Computed values

LiLaAg$_{2}$ [P4/mmm] / GGA-PBEsol (remark: doubtful: the cell and its end members may not have kept one structure) / LiAg–LaAg mixing energy (Pm$\bar{3}$m endmembers as reference): 110.5 meV atom⁻¹